Calculated properties

Pt3Ag5 in P4/mmm, cadmium substituting for silver (CdAg) (site 2 of 3), 1 out of 20; mBEEF (remark: doubtful: it includes the strain energy of another functional's geometry); energy of substitution: -0.52 eV